Computed values

According to r2SCAN, on the structure from HSEsol, of the electrons alone, at long wavelengths, KCuSn2Te3 [#186] has a r2SCAN refractive index of 3.768 and a r²SCAN-calculated refractive index anisotropy Δn of 1.361.